tetragonal HfSi5N8 (space group I-4) by DFT (PBE) (remark: doubtful) → direction-averaged hole mass mh (harmonic mean) 1.892 m_0
monoclinic Ge5SnN8 (space group Pm) by DFT (PBE) (remark: doubtful) → direction-averaged hole mass mh (harmonic mean) 5.678 m_0
tetragonal RbKO (space group P4/nmm) by r2SCAN meta-GGA (remark: doubtful) → direction-averaged hole mass mh (harmonic mean) 3.663 m_0
Ga3AlN4 (space group Pm), -1% biaxial strain in the (001) plane by PBE+D3 → direction-averaged hole mass mh (harmonic mean) 0.541 m_0, ΔE vs. the undeformed cell 2.571 meV per atom, mean in-plane stress (negative in compression) -3.690 GPa
tetragonal BaAl2TiO6 (space group P4/mmm) by DFT (PBEsol) → direction-averaged hole mass mh (harmonic mean) 1.686 m_0
nitratine (sodium nitrate) by PBEsol+D3(BJ) (remark: doubtful) → direction-averaged hole mass mh (harmonic mean) 6.746 m_0
monoclinic Y3Sc2InN6 (space group P2/m), +0.75% [100] uniaxial strain by DFT (PBE) → direction-averaged hole mass mh (harmonic mean) 0.479 m_0, ΔE vs. the undeformed cell 0.595 meV per atom, σ_uniaxial (tensile > 0) 1.941 GPa
tetragonal HfZr3O8 (space group P-4m2) by DFT (PBEsol) (remark: doubtful) → direction-averaged hole mass mh (harmonic mean) 1.504 m_0
orthorhombic V3O2F4 (space group Pmn21) by RPBE (remark: doubtful: the gap is so narrow that the bands may be inverted) → direction-averaged hole mass mh (harmonic mean) 4.200 m_0
rhombohedral Au3PS3 (space group R3c) by r2SCAN meta-GGA → direction-averaged hole mass mh (harmonic mean) 1.153 m_0
Ruddlesden-Popper Sr2SnO4 (space group I4/mmm), +0.8% biaxial strain in the (110) plane by mBJ (remark: doubtful) → direction-averaged hole mass mh (harmonic mean) 1.721 m_0
GaAlAs2 (space group Cm), -0.8% uniaxial strain along [100] by TPSS → direction-averaged hole mass mh (harmonic mean) 0.182 m_0
InGa2AlAs4 (space group Cm) by TASK → direction-averaged hole mass mh (harmonic mean) 0.197 m_0
monoclinic Cd5ZnSSe5 (space group Cm), +2.4% [010] uniaxial strain by LAK → direction-averaged hole mass mh (harmonic mean) 0.348 m_0
tetragonal CaSrTi2O6 (space group P4mm) by WC (remark: doubtful) → direction-averaged hole mass mh (harmonic mean) 1.299 m_0
trigonal In2AlN3 (space group P-3m1), uniaxial strain ∥ [11-20]: +2.4%, transverse dimensions constant by DFT (PBEsol) (remark: doubtful) → direction-averaged hole mass mh (harmonic mean) 0.620 m_0
monoclinic ScInS3 (space group Cm) by DFT (PBE) (remark: doubtful) → direction-averaged hole mass mh (harmonic mean) 0.635 m_0
rhombohedral Sc4Al3N7 (space group R-3m) by r2SCAN meta-GGA → direction-averaged hole mass mh (harmonic mean) 0.460 m_0
rhombohedral LiNaTa2O6 (space group R3) by DFT (PBE) → direction-averaged hole mass mh (harmonic mean) 2.708 m_0
monoclinic Pb2ZnO3 (space group C2/m), with the lattice vectors of Sn2ZnO3 by DFT (PBEsol) → direction-averaged hole mass mh (harmonic mean) 0.833 m_0
monoclinic Ga5AlP6 (space group Cm), +2% biaxial strain parallel to (001), zero out-of-plane strain by DFT (PBEsol) → direction-averaged hole mass mh (harmonic mean) 0.220 m_0, ΔE vs. the undeformed cell 9.815 meV per atom, mean in-plane stress (negative in compression) 3.905 GPa
PbAl2ZrO6 (space group P4/mmm) by DFT (PBEsol) → direction-averaged hole mass mh (harmonic mean) 0.458 m_0
tetragonal Ga6P5As (space group P-4m2) by DFT (PBEsol) → direction-averaged hole mass mh (harmonic mean) 0.189 m_0
cubic zirconium silicate (ZrSiO4) (space group F-43m) by optB88-vdW (remark: doubtful) → direction-averaged hole mass mh (harmonic mean) 2.051 m_0